First-principles data

Q: What does DFT-HSE06 give for a •N≡Ga2Al dangling bond with an added F, near the interface of Si3N4 on polar-face Al0.25Ga0.75N (1.1 Å into the Al0.25Ga0.75N from interface 2, the N face, (000-1), of Al0.25Ga0.75N against Si3N4) (remark: one site in one model; the site was built around H, so may be tight; a lower structure may be missing; not checked against measurements)?
A: The F binding energy at fixed charge state q = 0 (free-atom reference, positive = bound) is 2.48 eV and the Eb vs. free F atom (EF = Ev + Eg/2 in Al0.25Ga0.75N, > 0 if bound) is 2.14 eV.